Calculated properties

Task: estimate the HSE result for substitutional Nb in diamond-cubic germanium in Fd-3m, No. 227.
Answer: distance from the Nb atom to its nearest neighbour, Ge (charge +1) 2.62 Å, displacement of the Nb atom from the lattice site (charge +1) 2.23 Å, distance from the Nb atom to its nearest neighbour, Ge (charge 0) 2.61 Å, displacement of the Nb atom from the lattice site (charge 0) 2.25 Å, distance from the Nb atom to its nearest neighbour, Ge (charge -1) 2.62 Å and displacement of the Nb atom from the lattice site (charge -1) 2.29 Å